compound & space group & case & theory & density of states within about 0.2 eV of the Fermi level [states/eV per atom] \\
\hline
La2N2Zn & I4/mmm, no. 139 & lattice parameters set to MgLa2N2 values & optB86b-vdW & 0.312 \\
Cd2LaZn3 & P6/mmm & on the lattice of Mg2LaZn3 & AM05 & 0.424 \\